r2SCAN run on Al1 Ga12 In3 [P4/mmm] finished: width of hyperbolic range = 0.00 eV, mean interband ε2 from 800 to 2500 nm = 108
r2SCAN run on B1 Sn6 Ti10 [P3̄1m] finished: states at the Fermi level per eV per atom of its element (Ti 3d) = 1.11, states at the Fermi level per eV per atom of its element (Sn 5s) = 0.004, states at the Fermi level per eV per atom of its element (Sn 5p) = 0.088, states at the Fermi level per eV per atom of its element (B 2p) = 0.15
r2SCAN run on Al2 Nb1 Ti1 [P4/mmm] (remark: metallic, and in good metals electrons carry most of the heat) finished: electronic thermal conductivity by Wiedemann Franz at 300 K = 40 W/(m K), bulk over shear modulus = 1.93, longitudinal sound speed = 6.86 km/s, transverse sound speed = 3.80 km/s, mean sound speed = 4.23 km/s, Debye temperature = 497 K, minimum lattice thermal conductivity = 1.3 W/(m K)
r2SCAN run on alpha-MnAs finished: quadrupole coupling size (As) = 12.5 MHz, highest NQR line (As) = 6.26 MHz